At the Boltzmann transport with scattering in proportion to the density of states (r2SCAN's bands fitted to HSE06's, with spin-orbit coupling) level, ZnAlAsS (R3m) (temperature: 900, bands: hse06, doping: 20) shows a Seebeck coefficient with 10²⁰ electrons per cm³ at 900 K, with scattering in proportion to the density of states of -28 μV/K and a Seebeck coefficient with 10²⁰ holes per cm³ at 900 K, with scattering in proportion to the density of states of 152 μV/K.
At the Boltzmann transport with scattering in proportion to the density of states (r2SCAN's bands fitted to HSE06's, with spin-orbit coupling) level, orthorhombic Sr₂Si (Pnma) (temperature: 900, bands: hse06, doping: 20) shows a Seebeck coefficient with 10²⁰ electrons per cm³ at 900 K, with scattering in proportion to the density of states of -71 μV/K and a Seebeck coefficient with 10²⁰ holes per cm³ at 900 K, with scattering in proportion to the density of states of 240 μV/K.